We ran transition-state theory on optB88-vdW//r²SCAN+rVV10 on the reaction Mo(CO)6 → Mo(CO)5* + CO at a full inhibitor layer of butylphosphonic acid (bound by BuPO3H2 + OH* → PC4H10O3* + H2O; 5.4 per nm²) on non-crystalline Al₂O₃ with 7.2 surface OH groups per square nanometer (1.11 nm² supercell, gas pressure 10 Pa) (remark: not checked against measurements; a structure isn't fully relaxed; from a constrained structure, not a true saddle; one patch of a glass that a learned potential made; the final products' energy is unknown; the reference layer relaxed to a lower form; the slab has a lower form; with estimated vibrations) and found that its lg(r_net / s⁻¹) per site, competing pathways excluded, T = 150 °C is -142.9, its lg(r_net / s⁻¹) per site, competing pathways excluded, T = 250 °C is -115.7 and its lg(r_net / s⁻¹) per site, competing pathways excluded, T = 350 °C is -97.1. We ran ωB97M-V//ωB97X-D3(BJ) on the product-side complex on the gas-phase pathway from RuO₄ + Si(NH₂)₃ to RuO₃ + Si(O)(NH₂)₃ (doublet; second reactant: a molecular model of a K centre, which is a threefold Si with an unpaired electron; surface modeled: silicon nitride) (remark: not checked against measurements) and found that its H(298 K) − ΣH(free reactants, 298 K) is -420.7 kJ/mol. We ran CCSD(T)//ωB97X-D3(BJ) on the gas-phase dissociative ionization e⁻ + HfH2Cl → HfH2 + Cl⁺ + 2 e⁻ (remark: not checked against measurements) and found that its thermochemical reaction threshold ΔE(0 K) is 18.28 eV. When the gas-phase reaction Al(iBu)3 → AlH(iBu)2 + Me2C=CH2 is calculated with PBE0-D3(BJ) (remark: the same calculation in ωB97M-V missed its lab check; the saddle lies below the separated products), the enthalpy of activation at 298 K (one step) is 99.1 kJ/mol and the entropy of activation at 298 K and 1 bar (one step) is 1 J/(mol K). We ran ωB97M-V//r²SCAN+rVV10 with a CCSD(T) cluster correction on the reaction H2(g) + Cl* → H* + HCl(g) (exchange with a surface group; the two bonds swap partners) at a surface Ge atom on chlorine-covered germanium (110) surface (1.36 nm² surface cell) (remark: not checked against measurements; includes the strain of a crowded layer) and found that its reactant adsorption energy (negative if bound) is -0.06 eV, its ΔE_rxn from the separated reactants to the separated products is 0.08 eV, its product-complex energy relative to the separated reactants (products adsorbed, not yet desorbed) is -0.12 eV and its energy required to desorb the gaseous product is 0.20 eV. We ran r²SCAN-D4//PBE0-D3(BJ) on the gas-phase reaction In(SiMe3)3 → In(SiMe3)2 + SiMe3 (remark: not checked against measurements) and found that its enthalpy of bond dissociation at 298 K is 228.6 kJ/mol. When one H2 molecule in amorphous organosilicate dielectric (SiCOH) averaging 0.67 methyl groups per silicon atom (simulated as Si₂₇C₁₈O₄₅H₅₄) (most stable location in one simulation box, center-to-nearest-atom distance in undisturbed glass: 2.83 Å, shortest H···H contact: 2.81 Å) is calculated with r²SCAN on r²SCAN+rVV10 geometries (remark: not checked against measurements; the glass is a bond-switching model), the gas insertion energy E_ins (w.r.t. the free gas, negative for binding) is -0.07 eV. When a titanium interstitial defect (Tiᵢ) in rhombohedral AlLaO₃ is calculated with HSE06 (remark: a lower state may be missing; less sure for a partly filled d or f shell; r2SCAN misplaces the host's 4f levels; the host's gap may be too narrow; this method missed its lab check), the (+2/+1) double donor level above the valence band is 3.69 eV, the (+2/+1) double donor level below the conduction band is 1.72 eV, the (+1/0) donor level above the valence band is 5.01 eV and the (+1/0) donor level below the conduction band is 0.41 eV. When a Zn atom (bonded to 4 O; 3.43 Å from the defect) at an O vacancy holding one H (charge -1; as H on metal; the missing O was bonded to 1 In, 1 Ga and 1 Zn; nearest metals Ga at 1.6 Å, In at 2.2 Å, Zn at 2.9 Å, In at 3.3 Å and In at 3.5 Å) in amorphous indium gallium zinc oxide with an atomic ratio of In:Ga:Zn = 5:1:6 is calculated with HSE06 on r²SCAN geometries (remark: such values missed their lab check; a learned potential made the glass; it may ionize in a larger cell; metals trap two of the electrons, and in HSE06 such forms are almost never as stable as charge +1), the ⁶⁷Zn NQCC (C_Q) is 22.3 MHz. We ran rev-vdW-DF2 on *C₂H₄ + *O → *CH₂CH + *OH on Mo(321) and found that its carbon-hydrogen distance in the activated complex (bond being broken) is 1.55 Å, its dTS(H-O), forming bond is 1.25 Å, its abs(ν_imag) at the TS, rigid slab is 1492 1/cm, its q_ads(TS), net Bader charge is -1.83 e and its change in forward activation energy on including zero-point energy is -0.13 eV. When wurtzite-type AlN with dysprosium substituted on 16.7% of the cation sites (stress-free, single Al₄₀Dy₈N₄₈ special quasirandom structure, collective polarization reversal through the hexagonal-BN-like intermediate) is calculated with r²SCAN+rVV10 (remark: not checked against measurements), the ferroelectric switching energy barrier is 250.7 meV per formula unit, the total energy change on polarization reversal with the dopant configuration frozen is 5.7 meV per formula unit and the ½ΔP on switching, c-axis component is 121.0 μC/cm². We ran r2SCAN on P substituting for Rh at the (111) coherent twin boundary in Rh [Fm-3m, No. 225] (remark: not checked against measurements; a lower structure may be missing) and found that its E_seg at the site nearest the fault plane, negative for binding is -0.067 eV and its segregation energy at the lowest-energy site near the fault (negative = bound) is -0.074 eV. We ran HSE06 on Pca2₁ ZrO₂ with Gd on 12.5% and Nb on 12.5% of the cation sites (0 GPa, Zr₂₄Gd₄Nb₄O₆₄ quasirandom supercell, single configuration) (remark: not checked against measurements; the polar phase is strongly distorted; 4f levels left out) and found that its computed energy band gap (counting any defect levels) is 5.01 eV. We ran r2SCAN on Mn impurity at the hcp Ru (10-13)[1-210] symmetric tilt GB (sitting substitutionally on Ru positions, solute excess counted as 1.5 solute atoms per nm²) and found that its shortest Mn–Ru interatomic distance is 2.49 Å, its Q_Bader of solute Mn is 0.70 e, its GB expansion along the plane normal, referenced to the clean GB is -0.01 Å and its moment on the Mn solute atom is 3.22 μB. We ran RPBE ΔSCF on r²SCAN+rVV10 geometries on an O atom (bonded to H and C, and to Al of the surface; donating an H bond to O) of intact adsorbed acetylacetone (enol) on clean Al(111) (θ = 0.91 nm⁻²) (remark: its lab check passed, but had no case like this) and found that its O 1s XPS peak position on a Fermi-referenced binding-energy scale calibrated with one measured line is 532.94 eV. We ran r2SCAN on an In atom (bonded to 5 O; 3.61 Å from the defect) at an O vacancy (charge +2; the missing O was bonded to 1 In and 2 Ga; nearest metals Ga at 2.0 Å, In at 2.1 Å, Ga at 2.3 Å, Zn at 2.7 Å and In at 3.4 Å) in amorphous indium gallium zinc oxide with an atomic ratio of In:Ga:Zn = 3:1:1 (remark: not checked against measurements; a learned potential made the glass; without the cell's charged background, about 0.2 eV higher per unit of positive charge; with the core hole its sign may differ) and found that its ΔEB(In 1s, initial state) with respect to the pristine-film In average is 0.36 eV and its initial-state indium 1s core-electron binding energy minus that of the same atom without the defect is -0.10 eV. When the reaction O-H* + Ru(tmm)(CO)3 → O-Ru(CO)3(tmm·H)* (Ru(tmm)(CO)3 = tricarbonyl(trimethylenemethane)ruthenium) at a full inhibitor layer of acetylacetone (enol) (bound by Hacac + OH* → C5H7O2* + H2O; 3.3 per nm²), less one molecule per cell, on non-crystalline HfO₂ with 6.7 surface OH groups per square nanometer (1.19 nm² supercell) is calculated with rev-vdW-DF2//r²SCAN+rVV10 (remark: not checked against measurements; a higher saddle may lie on the way; an unconfirmed saddle; one patch of a glass that a learned potential made), the apparent barrier (transition state vs. separated reactants) is 1.59 eV, the barrier height measured from the adsorbed state is 2.01 eV and the ΔETS, inhibited minus uninhibited surface, each at its best site is 1.06 eV. When an isolated pair of neutral Se and I atoms (lowest electronic state found, relative to the separate atoms) is calculated with scalar-relativistic LDA (remark: not checked against measurements), the interaction potential at an internuclear distance of 2.2 Å is -2.766 eV and the interaction potential at an internuclear distance of 2.4 Å is -3.279 eV. When an O vacancy in a stack of amorphous Al2O3 between Mo(110) electrodes with 6.2 more O per nm² (3.9 Å from the electrode's outer plane at interface 2, in the amorphous Al2O3, at a site bonded to 3 Al, 8.9×10¹³ per cm²) is calculated with r2SCAN (remark: one site in one model), the number of electrons transferred from the defect to the electrode (Bader) is 1.02 and the minimum Al-Al distance across the vacant site is 3.00 Å. When wurtzite GaN with Nd on 25% of the cation sites (stress-free, one quasi-random Ga36Nd12N48 cell, single domain) is calculated with HSE06 (remark: the same calculation in r2SCAN+rVV10 missed its lab check), the piezoelectric charge constant d33 is 8.0 pm/V, the piezoelectric charge constant d31 is -4.1 pm/V, the piezoelectric charge constant d15 is -6.2 pm/V and the effective thin-film piezoelectric constant d33,f, clamped in plane, along c is 4.60 pm/V. When the first transition state in the aqueous cleavage of the Ge-Ge bond of Ge(GeH3)3-GeH3 (a cluster model of germanium) by F⁻ (3 further explicit waters, etchant at 1 mol/L, direct path with no adduct; at this point: Ge-F forms and Ge-Ge breaks) is calculated with B3LYP-D4/C-PCM, the Ge(central)–Ge(leaving) bond length is 3.578 Å, the imaginary-mode frequency νi (magnitude) is 135 1/cm, the internuclear distance of the nascent Ge–F bond is 1.875 Å and the angle between the incoming and leaving groups at the reaction center is 168 °. We ran HSE06 on wurtzite Al0.83Sc0.17N with Ga on 50% of the cation sites (stress-free, one quasi-random Ga24Al16Sc8N48 cell) and found that its longitudinal acoustic velocity along c (open circuit) is 8.36 km s⁻¹. We ran r2SCAN on Ru on Nb's site in B-Nb2O5 [C2/c] and found that its ruthenium Bader net charge at a total defect charge of +3 is 2.54 e, its ruthenium Bader net charge at a total defect charge of +2 is 2.42 e, its ruthenium Bader net charge at a total defect charge of +1 is 2.32 e, its ruthenium Bader net charge at a total defect charge of 0 is 2.20 e, its ruthenium Bader net charge at a total defect charge of -1 is 1.98 e and its ruthenium Bader net charge at a total defect charge of -2 is 1.77 e. When an O atom (neighbours Ga at 1.84 Å (which has 3 O), In at 2.13 Å (6 O), In at 2.15 Å (6 O); 3.07 Å from the defect) at an O vacancy (charge 0; the missing O was bonded to 1 In, 1 Ga and 1 Zn; nearest metals Zn at 1.5 Å, Ga at 1.7 Å, In at 2.1 Å, Ga at 2.9 Å and Zn at 3.5 Å) in amorphous indium gallium zinc oxide with an atomic ratio of In:Ga:Zn = 2:1:1 is calculated with r2SCAN (remark: such values missed their lab check; a learned potential made the glass; the sign means little, as η is near 1), the oxygen-17 quadrupolar coupling C_Q is 3.63 MHz and the electric field gradient asymmetry parameter is 0.97. When a silver atom occupying a silicon lattice site (Ag_{Si}) in Si₂W [I4/mmm, No. 139] is calculated with PBEsol on r²SCAN geometries (remark: not checked against measurements; may not be converged with the cell's size), the E_sol(Ag), μ_Ag = E_bulk(Ag), μ_Si = E_bulk(Si) is 2.70 eV. We ran ωB97X-D3(BJ) on gaseous SbH2(SiMe3)⁻ (doublet, anion of: dihydrido(trimethylsilyl)antimony) (remark: the ion is at best metastable) and found that its antimony–hydrogen distance (centre to ligand) is 1.895 Å, its Sb–Si interatomic distance is 2.502 Å, its H-Sb-H bond angle is 136 °, its smallest H–Sb–Si bond angle is 82 ° and its largest ∠H–Sb–Si is 83 °. We ran transition-state theory with Eckart tunneling on PBE0-D3(BJ)//ωB97X-D3(BJ) on the oxidative addition CuCl(g) + SiH₂Cl₂(g) → CuH(SiHCl₂)Cl(g) (remark: the same calculation in ωB97M-V missed its lab check on rates; part of the path wasn't followed, so the barrier may be higher; needs a change of spin, so may be far slower; may be far slower at low pressure; a path in another spin may be far faster) and found that its log10 of the high-pressure-limit rate constant (cm³ molecule⁻¹ s⁻¹) for the triplet pathway at 100 °C is -44.8, its log10 of the high-pressure-limit rate constant (cm³ molecule⁻¹ s⁻¹) for the triplet pathway at 200 °C is -38.1, its log10 of the high-pressure-limit rate constant (cm³ molecule⁻¹ s⁻¹) for the triplet pathway at 300 °C is -33.7 and its log10 of the high-pressure-limit rate constant (cm³ molecule⁻¹ s⁻¹) for the triplet pathway at 400 °C is -30.7. When a single Sb adatom on graphene (unreacted with the surface) is calculated with r²SCAN+rVV10 (remark: this method missed its lab check), the binding energy relative to the free atom (positive = bound) is 0.17 eV. When gaseous GaMe(Me-amd) (name: (N,N'-dimethylacetamidinato)(methyl)gallium) is calculated with ωB97X-D3(BJ), the ZPE is 4.556 eV. We ran B2GP-PLYP-D3(BJ)//ωB97X-D3(BJ) on the electron-induced heterolytic dissociation Se(SiH₃)₂ → Se(SiH₃)⁻ + SiH₃⁺ in the gas phase (remark: not checked against measurements) and found that its thermochemical reaction threshold ΔE(0 K) is 8.69 eV. When interstitial H in zinc-blende AlP [F-43m] is calculated with r2SCAN, the nearest-neighbor H-P distance (charge state +1) is 1.40 Å and the nearest-neighbor H-Al distance (charge state -1) is 1.90 Å. When the reaction Si-O + HF → Si-F + H-O of one molecule with one Si-O bond in phosphosilicate glass (P/Si molar ratio 0.125, simulated as Si₃₂P₄O₇₄) (for the bond with the lowest-energy transition state found) is calculated with r²SCAN+rVV10 (remark: barely checked against measurements; the glass is a bond-switching model; probably about 0.2 eV too low, to judge by coupled cluster on molecules; the molecule may have easier ways to react), the barrier to reaction from the molecule's energetically most favourable state beside the bond is 0.88 eV.